Simulation summary

K2MgBrClI2 in Immm by PBEsol → mean electron mass 0.38 electron masses
monoclinic YInF4 in No. 15 by r2SCAN → mean electron mass 0.57 electron masses
CuAu-ordered GaAlN2, pressure: 8 GPa by r2SCAN → mean electron mass 0.29 electron masses
AgCuTlInS4 in I-4 by HSE06 → mean electron mass 0.10 electron masses
Zr3GeO8 in C2/m by TASK → mean electron mass 0.68 electron masses
monoclinic Rb2CaThSe4 in No. 10 by r2SCAN+rVV10 → mean electron mass 0.72 electron masses
monoclinic MgCd2BeSSe3 in No. 6 by PBEsol → mean electron mass 0.14 electron masses
hexagonal Pb4Ta2O9 in No. 176 by r2SCAN+rVV10 (remark: doubtful) → mean electron mass 3.53 electron masses
tetragonal Ga5P4Sb in No. 119 by PBEsol → mean electron mass 0.13 electron masses
cubic CsAsN2 in No. 227 by TASK → mean electron mass 0.20 electron masses
triclinic GaPS2Se2 in No. 1 by r2SCAN → mean electron mass 0.91 electron masses
trigonal In4PAs3 in No. 156 by r2SCAN → mean electron mass 0.03 electron masses